Computed values

Compound; Case; Method; Remark; Result
gaseous Zn(OH)(hfac); name: (hexafluoroacetylacetonato)(hydroxo)zinc; binary-encounter-Bethe (BEB) theory on Hartree-Fock orbitals with an ωB97M-V threshold; not checked against measurements; "total electron-impact ionization cross section at 12 eV 0.178 Å²; total electron-impact ionization cross section at 15 eV 0.788 Å²; total electron-impact ionization cross section at 20 eV 2.55 Å²; total electron-impact ionization cross section at 30 eV 7.71 Å²; total electron-impact ionization cross section at 50 eV 14.1 Å²; total electron-impact ionization cross section at 70 eV 17.0 Å²"
one Mo adatom on unpassivated Si(100) with buckled Si–Si dimers in a p(2×2) arrangement; -; HSE06//r2SCAN+rVV10; "the same calculation in r2SCAN+rVV10 missed its lab check on barriers; it lies within the top layers, so is no ordinary adatom; probably depends on the cell's size; assumes that the spin changes freely along the path"; hopping diffusion barrier in the easiest direction 1.004 eV
the gas-phase dissociation SiCl2(OSiH3)⁺ → SiCl2 + SiH3O⁺ (rearranged); -; ωB97M-V//ωB97X-D3(BJ); not checked against measurements; dissociation energy at 0 K 2.57 eV
In–Sb bond cleavage in In(OH)2(H2O)-SbH2 (a cluster model of InSb) by OH⁻ in aqueous solution; reactants plus 3 explicit H2O, etchant conc. 1 M, hydrolysis route; ωB97M-V/SMD//B3LYP-D4; "this method missed its lab check; includes the metal's uptake of water; the metal may hold too few waters"; "electronic energy of the reactant complex relative to the separated reactants -117.5 kJ/mol; electronic energy of the intermediate relative to the separated reactants (with the bond broken and no new group other than water on the metal) -22.2 kJ/mol; electronic energy of the second transition state relative to the separated reactants (H transfer) 28.1 kJ/mol; electronic energy of the product complex relative to the separated reactants -42.0 kJ/mol"